When CrVO4-type VPO$_4$ (Cmcm) is calculated with r2SCAN+U, the modulus of rigidity (G) is 69 GPa and the modulus of elasticity in tension is 173 GPa.
When MgZn$_4$Te$_5$ (R3m) is calculated with HSE06+D3, the V/N is 28.4 Å3/atom.
We ran r2SCAN+U on FeV(BO$_3$)$_2$ (P312) and found that its computed E$_g$^dir is 1.45 eV.
We ran r2SCAN+U on Ni$_2$In$_2$O$_5$ (C2/m) and found that its computed band gap E$_g$ is 1.85 eV.
We ran r²SCAN on Na$_2$MgMn$_2$P$_2$F$_2$(101) (I4/mmm) and found that its vacuum work function is 2.99 eV.
When Mg3SiO4F2 (Pnma) is measured, the density is 3.194 g/cm³ (fluor-norbergite, X-ray density). We ran r²SCAN on Mg$_3$SiO$_4$F$_2$ norbergite and found that its density is 3.21 g/cm^3, its ΔE vs. competing phases is -5 meV/atom and its E$_{coh}$ is 5.61 eV/atom.
We ran r²SCAN on the (001) surface of BaFeCoAs2 (I-4m2) and found that its vacuum work function is 1.66 eV.
When the (101) surface of Fe13Si2 (P-1) is calculated with r²SCAN, the E$_{surf}$ is 2.35 J/m^2.
We ran r2SCAN+rVV10 on chalcopyrite CuGaSe$_2$(102) (I$\bar{4}$2d) and found that its E$_{surf}$ is 0.62 J/m^2.
When Mg$_2$MnNi$_4$Al (I4/mmm) is calculated with r²SCAN, the magnetization M is 0.69 μ_B/atom.
We ran r2SCAN+rVV10 on Bi$_2$NbO$_5$ (P$\bar{1}$) and found that its V/N is 14.9 Å3/atom.
We ran r²SCAN on AgCu$_2$AsS$_4$(100) (I$\bar{4}$) and found that its E$_{surf}$ is 0.39 J/m^2.
We ran r2SCAN+rVV10 on LaMn$_2$SnBi$_2$ (P4/nmm) and found that its magnetization M is 0.00 μ_B/atom.
When Mo$_3$N$_4$ (C2/m) is calculated with r2SCAN+rVV10, the density is 8.04 g/cm^3, the ΔE vs. competing phases is 7 meV/atom, the E$_{coh}$ is 5.93 eV/atom and the DOS at E$_F$ is 0.08 per eV per atom.
We ran r2SCAN+rVV10 on Ta$_2$MnCo$_3$ (P6$_3$/mmc) and found that its K$_0$ is 181 GPa.
We ran DD-r2SCANH on PON (I212121) and found that its E$_g$^dir − E$_g$ (DD-r2SCANH) is 0.53 eV.
When CaAl4As4S (P3m1) is calculated with r²SCAN, the formation energy from the elements is -0.98 eV/atom.
We ran r2SCAN+rVV10 on Mn$_3$Se$_2$S (P$\bar{6}$m2) and found that its formation energy from the elements is -0.90 eV/atom.
We ran r2SCAN+rVV10 on InVTe$_3$ (P2$_1$/m) and found that its V/N is 30.8 Å3/atom.
We ran r2SCAN+rVV10 on In$_4$BiAs$_3$ (I$\bar{4}$2m) and found that its magnetization M is 0.00 μ_B/atom.
We ran r2SCAN+U on V$_3$BO$_6$ (Pnma) and found that its K$_0$ is 199 GPa.
When Th$_3$Se$_2$S (Immm) is calculated with r²SCAN, the magnetization M is 0.00 μ_B/atom.
We ran HSE on AgCu$_7$Ir$_8$Re$_8$S$_{32}$ (I$\bar{4}$2m) and found that its magnetization M is 0.00 μ_B/atom.
We ran r²SCAN on V5Mn2Zn3 (P6/mmm) and found that its magnetization M is 0.00 μ_B/atom.
When Ba$_2$ThGeO$_6$ (P6$_3$/mmc) is calculated with r²SCAN, the magnetization M is 0.00 μ_B/atom.
When MoMn3AlAs4 (P21/m) is calculated with r2SCAN+rVV10, the density is 6.27 g/cm^3, the ΔE vs. competing phases is 145 meV/atom, the E$_{coh}$ is 3.91 eV/atom and the DOS at E$_F$ is 0.38 per eV per atom.
When Ni2Bi (Pmma) is calculated with r2SCAN+rVV10 (remark: the magnetic order is undecided), the magnetization M is 0.45 μ_B/atom.
We ran r²SCAN on Be$_3$P$_2$ (P6$_3$/mmc) and found that its computed band gap E$_g$ is 1.54 eV.
When Hf$_4$PtSi$_5$ (P2$_1$/m) is calculated with r²SCAN, the density is 10.47 g/cm^3, the ΔE vs. competing phases is 74 meV/atom, the E$_{coh}$ is 6.24 eV/atom and the DOS at E$_F$ is 0.27 per eV per atom.
We ran r2SCAN+U+rVV10 on TiAsO$_3$ (C2) and found that its formation energy from the elements is -2.36 eV/atom.
When ZrOSe (P4/nmm) is calculated with vdW-DF-cx, the computed E$_g$^dir is 1.00 eV and the computed E$_{gap}$ with SO coupling is 0.91 eV.
When Zn$_3$O$_2$(CO$_3$) (P2/m) is calculated with r2SCAN+rVV10, the magnetization M is 0.00 μ_B/atom.